PBEsol+SOC run on zircon-type praseodymium chromate(V) finished: net spin moment = 0.49 μB per atom
HISS run on Cr₂InCl₆(10-11) (No. 162), 12.7 Å film finished: net spin moment = 0.78 μB per atom
r2SCAN run on IrCo₇(11-20) (No. 166), 5.1 Å film (remark: doubtful: the cells may be in different spin or electronic states, so their differences needn't come from the stated change) finished: net spin moment = 1.78 μB per atom
r2SCAN run on Mn₂AlSi(110) (No. 123), 4.1 Å film finished: net spin moment = 1.62 μB per atom
HSE06 run on Co₂Pt₂Ni₃(100) (No. 12), 4.0 Å film (remark: doubtful: the cells may be in different spin or electronic states, so their differences needn't come from the stated change) finished: net spin moment = 1.15 μB per atom
PBEsol run on Ba₃EuTi₄O₁₀ (No. 139) finished: net spin moment = 0.35 μB per atom
r2SCAN run on CsCl-type TmCd (Pm-3m) finished: net spin moment = 0.77 μB per atom
r2SCAN run on Fe₃Al₂(100) (No. 43), 8.6 Å film (remark: doubtful: the cells may differ in a second way, such as a distortion that only some of them made, so their differences needn't come from the stated change) finished: net spin moment = 1.43 μB per atom
PBEsol+SOC run on PuOs2Si2 (I4/mmm), (100) surface, 4.1 Å film (remark: doubtful) finished: net spin moment = 0.78 μB per atom
LDA run on Ni8Te (I4/mmm), (001) surface, 7.2 Å film finished: net spin moment = 0.37 μB per atom
PBEsol run on NbMoWCrN₂ (No. 99) finished: net spin moment = 0.27 μB per atom
r2SCAN run on Ru₂Ir₂Co(11-20) (No. 160), 5.3 Å film (remark: doubtful) finished: net spin moment = 0.43 μB per atom
HSE06 run on BaSr₂Fe₂SnO₉ (No. 164) finished: net spin moment = 0.53 μB per atom
HSE06 run on NaGdSe2 (R-3m), (11-20) surface, 6.2 Å film finished: net spin moment = 1.75 μB per atom
HSEsol run on MnHgTe₂(11-20) (No. 166), 7.6 Å film finished: net spin moment = 0.96 μB per atom
r2SCAN run on CrAlF₆(11-20) (No. 148), 5.0 Å film finished: net spin moment = 0.38 μB per atom